With r²SCAN, we obtain for interstitial He (He(i)) in monoclinic CaTi2Nb4N10 (space group Cm) a change in the cell's net magnetic moment due to a single helium interstitial of 0.00 μ_B. Calculations on interstitial He (He(i)) in monoclinic SrHf8C2N8 (space group P2/c) with r²SCAN yield a change in the cell's net magnetic moment due to a single helium interstitial of 0.00 μ_B. Calculations on interstitial He (He(i)) in trigonal RbZr2Ir3Pd2Al2As2 (space group P-3m1) with r²SCAN yield a change in the cell's net magnetic moment due to a single helium interstitial of 0.00 μ_B. With r²SCAN, we obtain for interstitial He (He(i)) in m-ZrO2 a change in the cell's net magnetic moment due to a single helium interstitial of 0.00 μ_B. With r²SCAN, we obtain for interstitial He (He(i)) in cubic Ru3Ge4As3 (space group Im-3m) a change in the cell's net magnetic moment due to a single helium interstitial of 0.00 μ_B. With r²SCAN, we obtain for interstitial He (He(i)) in tetragonal LaRu2P2 (space group I4/mmm) a change in the cell's net magnetic moment due to a single helium interstitial of 0.00 μ_B.